Computed values

the gas-phase reaction MoCp(CO)2(NO) → MoCp(CO)(NO) + CO was studied in PBE0-D3(BJ), where its R(Mo-C_LG) in the reactant, LG = leaving group equals 1.978 Å, its total Mayer-Wiberg bond order to the leaving ligand equals 1.01, its inverse compliance constant of the breaking bond equals 271 N/m, its Bader charge of the leaving ligand in the reactant equals -0.29 e and its electronic dissociation energy with fragments kept at their geometries in the reactant equals 250 kJ/mol.

Within PBEsol ΔSCF on r²SCAN+rVV10 geometries, an N atom (bonded to 2 H and N, and to Si of the surface) of intact adsorbed N2H4 on F-covered Si(100)-p(2×1) with all dimers doubly occupied (one F per dimer Si) (coverage 0.85 per nm²) (remark: not checked against measurements) is found to have a N 1s binding energy shift relative to N bonded to 2 H and N in gas-phase N₂H₄ of 1.12 eV.

Within scalar-relativistic r²SCAN, a pair of neutral Kr and Sb atoms in vacuum (lowest electronic state found, the interaction energy over the bare nuclei's repulsion) (remark: not checked against measurements) is found to have a Coulomb screening factor for atoms 3.5 Å apart of 1.2e-05 and a Coulomb screening factor for atoms 3.75 Å apart of 4.55e-06.

Within scalar-relativistic MP2, a pair of neutral Ca and Ga atoms in vacuum (lowest electronic state found, spin-unrestricted) (remark: unlike r2SCAN's) is found to have a number of unpaired electrons (nα − nβ) at r = 1 Å of 1, a number of unpaired electrons (nα − nβ) at r = 1.6 Å of 3 and a number of unpaired electrons (nα − nβ) at r = 2.6 Å of 1.

the non-symmetric (-9 3 4)/(7 -1 -16) boundary between C11b WSi₂ crystallites misoriented by 59° was studied in r²SCAN + Landauer transport (remark: this method missed its lab check on pure metals' clean boundaries; a lower structure may exist; sensitive to the cell, as the crystal has few channels), where its RA product equals 23.2 fΩ m², its mean reflection coefficient for electrons arriving from the (-9 3 4) grain equals 75.4 %, its mean reflection coefficient for electrons arriving from the (7 -1 -16) grain equals 78.8 % and its Landauer conductance per unit cross-sectional area equals 0.03321 ×10¹⁵ S/m².

An O atom (bonded to 1 In, 1 Ga and 1 Zn; 3.07 Å from the defect) at interstitial H (charge +1; as a hydroxyl; nearest metals Zn at 2.5 Å, Zn at 2.6 Å, In at 2.7 Å, Zn at 2.9 Å and Zn at 3.0 Å) in amorphous InGaZnO₄ generated with a cooling rate of 3 K/ps was studied in HSE06 on r²SCAN geometries (remark: such values missed their lab check; a learned potential made the glass), where its NQCC C_Q for ¹⁷O equals 5.28 MHz.

C at an interstitial site (Cᵢ) in m-hafnium dioxide (net spin 0 μB at charge 0 and 1 μB at charge -1, in a metastable form at charge 0) was studied in DFT-r2SCAN (remark: one charge is never the lowest (negative U); this method missed its lab check), where its (0/−1) defect level above the top of the valence band equals 2.94 eV and its (0/−1) defect level below the bottom of the conduction band equals 1.65 eV.

Within ωB97M-V//ωB97X-D3(BJ), the product complex for the gas-phase abstraction reaction WOCl₄ + CH₃ → WOCl₃ + CH₃Cl (doublet) (remark: not checked against measurements; strong spin-orbit coupling is left out) is found to have a ΔH_298 with respect to the isolated reactants of -138.3 kJ/mol.

A surface Si atom (bonded to H, Si and Ge, and to C of the adsorbate; level with the adsorbate-free surface's top heavy atom) beside reacted hexafluorobutadiene (inserted into a surface Ge-Si bond) on H-terminated Si₀.₅Ge₀.₅(100)-(2×1) (one H per dimer atom) (coverage 0.82 per nm²) was studied in r²SCAN ΔSCF on r²SCAN+rVV10 geometries (remark: its lab check passed, but had no case like this; one random arrangement of the alloy; other products may be lower), where its BE(Si 2p3/2) relative to E_vac of the surface prior to adsorption (single-line experimental calibration) equals 104.52 eV, its Si 2p3/2 BE shift from the substrate signal equals 0.57 eV, its Si 2p3/2 initial-state shift vs. the substrate line equals 0.10 eV and its final-state relaxation term in BE(Si 2p3/2) − BE(substrate Si 2p3/2) equals 0.47 eV.

Within DFT-r2SCAN, polar orthorhombic (Pca21) HfO2 with Gd on 6.25% of the cation sites and Ta on 6.25% of the cation sites (stress-free, one quasi-random Hf28Gd2Ta2O64 cell, single domain, axis 1 the long one and 3 along the polarization as counted from fluorite) (remark: not checked against measurements) is found to have an elastic stiffness constant C44 of 93 GPa, an elastic stiffness constant C55 of 88 GPa and an elastic stiffness constant C66 of 130 GPa.

Within r²SCAN+rVV10, the reaction Ta(NtBu)(NMe2)3 → C10H26N4Ta* + H* (by C-H scission; Ta(NtBu)(NMe2)3 = (tert-butylimido)tris(dimethylamido)tantalum) at a full inhibitor layer of (dimethylamino)trimethylsilane (bound by SiMe3(NMe2) → SiC5H14N* + ½ H2; 1.9 per nm²) on bare Ru(0001) (1.57 nm² cell) (remark: not checked against measurements; an unconfirmed saddle; the inhibitors move aside, over an unknown barrier) is found to have a transition-state energy relative to the separated reactants of 0.66 eV, an energy barrier with respect to the adsorbed state of 0.99 eV and a ΔETS, inhibited minus uninhibited surface, each at its best site of 4.25 eV.

Within DFT-HSE06, an unsaturated bond on a Ga atom bonded to three N atoms, close to the interface of HfO₂ on GaN(0001) (0.7 Å into the GaN from interface 1, the Ga face, (0001), of GaN against HfO2) (remark: one site in one model; this method failed its lab check on Si and SiC) is found to have a position of the vertical 0 → +1 level above the top of the valence band of GaN of 1.61 eV, an ionic relaxation energy in charge state +1 after a vertical transition from charge state 0 of 1.27 eV and a mass-weighted distortion ΔQ (+1/0) of 4.5 amu^½ Å.

Within DFT-PBEsol, N-doped Σ9 (221)[1-10] symmetric tilt grain boundary in bcc Mo (one solute atom per 0.89 nm²) (remark: only its sign in r2SCAN was checked against measurements) is found to have a Rice-Wang embrittlement energy per solute atom, signed negative for embrittlers and positive for cohesion enhancers, solute at its lowest-energy site on either fracture surface of 0.09 eV.

the reaction Hf(N(CH3)2)* → Hf(CH3NCH2)* + H* on Hf/N-terminated HfN(100) was studied in rev-vdW-DF2 (remark: this method puts whole depositions too far uphill; the program warned about an electronic state), where its reaction energy with each species adsorbed separately equals -0.14 eV.

The reaction H2 → H* + H* (dissociative adsorption) on clean rhodium (111) surface (0.99 nm² cell) was studied in rev-vdW-DF2//r²SCAN+rVV10 (remark: not checked against measurements; its electronic state is in doubt; r2SCAN+rVV10's magnetism here may be an artefact), where its binding energy before reaction (negative if bound) equals -0.45 eV and its product energy referenced to the separated reactants equals -1.01 eV.

Within RPBE, Ni-site Cl at the commensurate NiAl(110)/TaN(0001) heterointerface, with TaN in the WC structure type and Ta-terminated (one solute atom per 1.51 nm², matched at 13:20 surface cells, rotated by 16.1°, TaN strained by 1.5% and -0.6%) (remark: not checked against measurements; an idealized interface, with no sites tried inside the TaN) is found to have an energy change on moving the solute from a substitutional site in bulk NiAl to the most stable segregation site of -1.33 eV.